harmonic transition-state theory on RPBE//rev-vdW-DF2 predicts that the reaction Rh(hfac)(CO)2* + H* → Rh(CO)2* + Hhfac* on Rh(111) (Hhfac: hexafluoroacetylacetone (enol), hfac: hexafluoroacetylacetonate) (remark: a ligand is bound by another atom than usual; the saddle is only one stage's, and another may be higher; DFT didn't follow the whole path) has a log10 of the backward rate constant in site⁻¹ s⁻¹ at 300 °C and unit coverages of 7.7.